Compound & Space group & Theory & Result & expt. \\
\hline
NbV$_2$MoS$_6$ & R3, No. 146 & DFT (PBEsol) & density ρ 4.991 g/cm³; average nearest-neighbour interatomic distance 2.357 Å; cell parameter a 5.656 Å; lattice parameter c 17.40 Å; ⟨d$_{NN}$⟩ (S site, 4-fold coordination) 2.390 Å & - \\
HfSiO$_4$ & I4$_1$md, No. 109 & DFT (PBE) & density ρ 7.137 g/cm³; average nearest-neighbour interatomic distance 1.820 Å; cell parameter a 6.471 Å; lattice parameter c 6.014 Å; ⟨d$_{NN}$⟩ (Hf site, 6-fold coordination) 2.075 Å & HfSiO4 (hafnon (zircon type), I41/amd): density = 6.97 g/cm³ \\
ordered Mg$_{0.5}$Zn$_{0.5}$S$_{0.5}$Se$_{0.5}$ & R3m, No. 160 & DFT (PBEsol) & density ρ 4.639 g/cm³; average nearest-neighbour interatomic distance 2.585 Å; cell parameter a 3.706 Å; lattice parameter c 18.12 Å; ⟨d$_{NN}$⟩ (Zn site, 6-fold coordination) 2.587 Å & - \\
KYZr$_2$O$_6$ & P4/mmm, No. 123 & DFT (PBEsol) & density ρ 4.984 g/cm³; average nearest-neighbour interatomic distance 2.194 Å; cell parameter a 4.055 Å; lattice parameter c 8.236 Å; ⟨d$_{NN}$⟩ (Y site, 12-fold coordination) 2.715 Å & - \\
Li$_3$Zn & I4/mmm, No. 139 & DFT (PBEsol) & density ρ 2.253 g/cm³; average nearest-neighbour interatomic distance 2.786 Å; cell parameter a 4.107 Å; lattice parameter c 7.535 Å; ⟨d$_{NN}$⟩ (Zn site, 12-fold coordination) 2.826 Å & - \\
La$_3$Ti$_2$AlO$_9$ & P4/mmm, No. 123 & DFT (PBEsol) & density ρ 6.551 g/cm³; average nearest-neighbour interatomic distance 2.070 Å; cell parameter a 3.864 Å; lattice parameter c 11.60 Å; ⟨d$_{NN}$⟩ (Al site, 6-fold coordination) 1.903 Å & - \\
SnWO$_5$ & Pmn2$_1$, No. 31 & DFT (PBEsol) & density ρ 6.446 g/cm³; average nearest-neighbour interatomic distance 1.886 Å; cell parameter a 3.797 Å; length of lattice vector b 3.859 Å; lattice parameter c 13.45 Å; d$_{avg}$ (Sn site to first-shell neighbours) 1.933 Å & - \\
Mn$_2$Co$_2$PdNi$_3$ & Pmm2, No. 25 & DFT (PBEsol) & density ρ 9.410 g/cm³; average nearest-neighbour interatomic distance 2.456 Å; cell parameter a 3.571 Å; length of lattice vector b 3.575 Å; lattice parameter c 7.054 Å; ⟨d$_{NN}$⟩ (Mn site, 12-fold coordination) 2.516 Å & - \\